- praseodymium rhodium silicide (PrRh₂Si₂) (I4/mmm), (103) facet: DFT (r2SCAN) electron work function 3.87 eV
- WNiB2 (P21/m), (001) surface, no spin: DFT (r2SCAN) electron work function 4.99 eV